Simulation summary

bond-switch-generated a-SiO2 of normal density, reaction Si-O + H2 → Si-H + H-O of one molecule with one Si-O bond, attack on Si bonded to 4 O, cleaving one 1.64 Å bond to O that bridges 2 Si at 143°, site chosen for low product energy by transition-state theory on r2SCAN+rVV10 (remark: not checked against measurements; the glass is a bond-switching model; no tunnelling or back reaction) => log₁₀(k0/s⁻¹) at 900 °C, with the zero-point term absorbed into the prefactor k0 8.8
amorphous SiOCN with 11 at.% H (Si40O40N18C10H14 model), reaction Si-C + H2S → Si-SH + H-C of one molecule with one Si-C bond, at a single typical bond 1.86 Å long, where the attacked Si has 2 Si–O, 1 Si–N and 1 Si–C bonds and the leaving C has 2 C–H and 2 C–Si bonds, the reacting one at 109°, 110° and 112° to the others by PBE0-D3(BJ) on r2SCAN+rVV10 geometries (remark: not checked against measurements; the glass is a bond-switching model) => ΔE(free molecule + empty glass → pre-reaction complex) -0.67 eV
amorphous La2Si2O7, one H2O molecule, at one cell's lowest site, centred 2 Å from the nearest atom of the undisturbed glass, closest contact H to O 1.51 Å by PBE0-D3(BJ) on r2SCAN+rVV10 geometries (remark: not checked against measurements; a learned potential made the glass; bonds of the glass change; for the intact gas, which may also react with the glass) => ΔE_sol (free gas → dissolved state, negative if exothermic) -1.01 eV
Pca2_1 Hf0.5Zr0.5O2(001) ferroelectric capacitor with RuAl(110) top and bottom electrodes in short circuit, 8 cation planes thick, ordered alloy, CsCl-type RuAl strained to fit the film, abrupt single-domain model, polarization counted from cubic fluorite, with 1/2 N added for each outermost cation at its top interface, at the top electrode by spin-polarized r2SCAN+rVV10 on geometries relaxed without spin (remark: the same calculation in r2SCAN+rVV10 missed its lab check; includes any change in the interface's bonding) => ΔΦB for electrons (P away from electrode − P toward electrode) 0.37 eV
gas-phase dissociative electron attachment e⁻ + Mn(OH)(hfac) → Mn(hfac) + OH⁻, hfac: hexafluoroacetylacetonato by B2GP-PLYP-D3(BJ)//ωB97X-D3(BJ) (remark: not checked against measurements) => 0 K thermochemical threshold energy 2.57 eV
zircon (ZrSiO4), lanthanum–hydrogen complex (La(Zr)–H(i)), charge -1, spin 1/2, about C1 symmetry, nucleus: O with 1 Si at 1.61 Å and 2 Zr at 2.20 to 2.22 Å, 2.22 Å from the atom with the most spin by PBEsol on HSE06 geometries (remark: this charge is never the stable one) => ¹⁷O hyperfine coupling (Axx + Ayy + Azz)/3 5.75 MHz, anisotropic part b of the ¹⁷O hyperfine interaction (A∥ = a_iso + 2b) -0.47 MHz, CQ(¹⁷O) -2.41 MHz, ∫(ρ↑ − ρ↓) dV over the atom's Voronoi cell 0.025 electrons
Zn at the Σ11 (113)[1-10] symmetric tilt grain boundary in fcc Al, substitutional at Al site, 2.52 solute atoms/nm² by PBEsol + Landauer transport (remark: the same calculation in r2SCAN missed its lab check on pure metals' clean boundaries; may not be converged) => ΔγGB (specific resistance change from the clean GB) 0.023 fΩ m², area-specific resistance 0.313 fΩ m², average reflection probability R 32.2 %, Landauer G/A 1.029 ×10¹⁵ S/m²
atomic nitrogen incorporated interstitially just below the Si-terminated (111) facet of NiSi2, 5.9 N/nm² adlayer (3 per cell), weakest-bound atom placed in its most stable position at most 2.58 Å beneath the surface, all others adsorbed by rev-vdW-DF2 (remark: the layer reconstructs the surface, and other reconstructions may be lower) => maximum displacement d_max of any host atom in response to all N in the supercell 0.92 Å, N-induced host strain energy (supercell total for all N atoms) 3.42 eV
the reaction ZrCpCl3* + SiH3* → ZrCpCl2* + SiH3Cl* on Si-terminated ZrSi2(021) (axes c < a < b) by harmonic transition-state theory on rev-vdW-DF2 (remark: this method missed its lab check on barriers) => base-10 logarithm of the per-site forward rate constant in s⁻¹ at 200 °C and unit coverages 1.0, base-10 logarithm of the per-site forward rate constant in s⁻¹ at 300 °C and unit coverages 3.0, base-10 logarithm of the per-site forward rate constant in s⁻¹ at 400 °C and unit coverages 4.3, log10 of the reverse rate coefficient in s⁻¹ per surface site at 300 °C, for unit coverages of the reacting species 7.3
cubic ordered Mg0.75Cd0.25Te [P-43m], lithium atom occupying a cadmium lattice site (LiCd), chemically ordered alloy by r2SCAN+rVV10 with HSE06 band edges + a polaron self-interaction correction (remark: spin-orbit coupling matters here, and is left out; the host's gap may be too narrow; this method missed its lab check) => ε(−/0) − Ev 0.58 eV, Ec − ε(−/0) 2.17 eV
Ni–ring bond cleavage on Al-terminated Ni2Al3(10-11) (Ni(cyclo[CCHCHCHCH])(NO)* → Ni(NO)* + cyclo[CCHCHCHCH]*) by rev-vdW-DF2 (remark: this method missed its lab check; the surface itself rearranges; a lower path, on which other bonds change too, may exist; DFT didn't follow the whole path) => intrinsic activation energy of the surface step, from the adsorbed reactant 1.47 eV
InF3(01-12), reaction In(CF3COO)2* + F* → In vacancy + InF(CF3COO)2(g) at a top In atom (originally bonded to 6 F), 1.17 nm² cell by r2SCAN+rVV10 (remark: not checked against measurements; a state may be metastable) => desorption energy of the volatile etch product 4.87 eV